NaI (I41/amd) by PBE+D3(BJ) => ΔEf -1.4 eV per atom [expt.: NaI (Fm-3m): formation enthalpy -287.8 kJ/mol (298 K)]
tantalum silicide (Ta2Si) (I4/mcm) by DFT-PBEsol => ΔEf -0.6 eV per atom [expt.: formation enthalpy -30.7 kcal/mol (298 K)]